First-principles data

r2SCAN meta-GGA predicts that polar orthorhombic (space group No. 29) HfO2 with Sn on 3.12% of cation sites and uncompensated V_O on 1.56% of the O sublattice (stress-free, one quasi-random Hf31SnO63 cell) (remark: not checked against measurements) has a lattice parameter a of 5.258 Å, a unit-cell dimension along the b axis of 5.023 Å and a unit-cell parameter c of 5.069 Å.
DFT (PBEsol) predicts that strontium and titanium co-doped zinc blende GaN, 12.5 at.% Sr and 12.5 at.% Ti on the cation sublattice (stress-free, one quasi-random Ga36Sr6Ti6N48 cell) (remark: not checked against measurements) has a lattice parameter a of 4.629 Å.
DFT-LDA predicts that vacancy-compensated Ba-doped Pca2₁ ZrO2, Ba on 3.12% of cation sites and vacancies on 1.56% of O sites ((111) film at 0% biaxial strain, one quasi-random Zr31BaO63 cell) (remark: not checked against measurements) has a lattice parameter a of 5.232 Å, a unit-cell dimension along the b axis of 5.018 Å and a unit-cell parameter c of 5.052 Å.
DFT (PBEsol) predicts that rock salt AlN with Ca on 8.33% of the cation sites and Ge on 8.33% of the cation sites (stress-free, one quasi-random Al40Ca4Ge4N48 cell) (remark: not checked against measurements) has a lattice parameter a of 4.133 Å.